Calculated properties

Formula  Symmetry  Case  Method  Remark  Valence band maximum below the vacuum level [eV]
Ba2GeP2  P21/c  (010) surface, ending in Ba over Ba and 2 P, from the bulk band edges  HSE  -  2.65
Nb2Ir2InSb  I-42d  (101) surface, ending in Ir over NbSb, from the bulk band edges  r²SCAN  -  4.39
rhombohedral holmium oxyfluoride  R-3m  (10-11) slab, outermost layer F, subsurface Ho, from the bulk band edges  r²SCAN  4f levels left out  7.55
rhombohedral ZrPdF<sub>6</sub>  R-3  (10-11) slab, outermost layer a half-occupied layer of Pd, subsurface F, from the bulk band edges  r²SCAN  -  8.33
xenotime holmium phosphate  -  (1 1 0) slab, outermost layer 2 O, subsurface HoP, from the bulk band edges  r²SCAN  4f levels left out  8.25
monoclinic V<sub>2</sub>InO<sub>6</sub>  C2  (0 1 0) slab, outermost layer InO<sub>2</sub>, subsurface V, from the bulk band edges  r2SCAN+U  -  5.34
rhombohedral V<sub>2</sub>Ca<sub>2</sub>SrO<sub>8</sub>  R-3  (0001) slab, outermost layer Ca, subsurface 3 O, from the bulk band edges  HSE  -  6.01
NiSc7Cl12  R-3  (10-10) surface, ending in Cl over Cl, Cl, half a plane of Sc, ScCl, Cl, ScCl and NiSc, from the bulk band edges  HSE  -  4.14